Computed values

According to PBEsol on HSE06 geometries, interstitial hydrogen in alpha-Al2O3 [R-3c, no. 167] (charge state 0, total spin 1/2, approximate point group S6) (remark: this charge is never the stable one) has a total aluminum spin population of 0.03 electrons, a total hydrogen spin population of 0.61 electrons and a total oxygen spin population of 0.36 electrons.